Calculated properties

Within ωB97X-D3(BJ), the reactant complex of the gas-phase protolysis Ir(hfac)(CO)2 + N2H4 → Ir(NH2NH)(CO)2 + Hhfac (singlet; Hhfac: hexafluoroacetylacetone (enol), hfac: hexafluoroacetylacetonate) is found to have a r(Ir–O) of the scissile bond of 2.07 angstrom, a MBO of the Ir–O bond that breaks in the reaction of 0.42, a r(H–N) of the scissile bond of 1.02 angstrom, a MBO of the H–N bond that breaks in the reaction of 0.98, an Ir-N internuclear distance for the bond formed in going from reactants to products of 2.13 angstrom and an iridium-nitrogen bond order from Mayer analysis for the bond that the reaction forms of 0.51.
Within ωB97X-D3(BJ), an intermediate of the gas-phase ligand exchange Ir(acac)3 + BH3 → IrH(acac)2 + BH2OC(CH3)(CHC(CH3)(O)) (singlet, with both the old and the new bonds; acac: acetylacetonate) is found to have a r(Ir–O) of the scissile bond of 2.03 angstrom, a MBO of the Ir–O bond that breaks in the reaction of 0.49, a r(B–H) of the scissile bond of 1.34 angstrom, a MBO of the B–H bond that breaks in the reaction of 0.53, an Ir-H internuclear distance for the bond formed in going from reactants to products of 1.65 angstrom and an iridium-hydrogen bond order from Mayer analysis for the bond that the reaction forms of 0.45.